r²SCAN gives the (010) surface of Zr2CuSi4 in Cmcm (ending in Si over Zr) a WF of 4.10 eV.

HSE predicts that a sulfur self-interstitial (S_{i}) in CsPrS2 in R-3m, #166 (remark: 4f levels left out) has a (2+/0) CTL above the VBM of 0.68 eV, a (2+/0) CTL below the CBM of 2.32 eV, a (0/2-) CTL above the VBM of 2.77 eV and a (0/2-) CTL below the CBM of 0.24 eV.